DFT results

1. Zr4ZnCdO (P-1): LDA (VWN) (remark: doubtful: it includes the strain energy of another functional's geometry) mixing enthalpy with respect to C2/m Zr4Zn2O and C2/m Zr4Cd2O 17.18 meV per atom